Formula; Symmetry; Functional; Bulk modulus B0 [GPa]
niobium iron germanide (Nb₄Fe₅Ge); P4/mmm; MACE-MPA-0 (machine-learned potential); 180